DFT results

According to r2SCAN+rVV10, Ag3AsS4 [Pmn2_1] has a calculated band gap of 0.96 eV.

At the GW (G₀W₀@HSE06) level, MgHg2Te3 [Cc] (start: HSE06) shows a calculated band gap of 1.38 eV.

At the an optimally tuned hybrid with spin-orbit coupling level, Rb2Ag2HfSe4 [C222] shows a calculated band gap of 3.22 eV.

According to DFT-HSE06, N-melilite (Y2Si3O3N4) has a calculated band gap of 4.10 eV.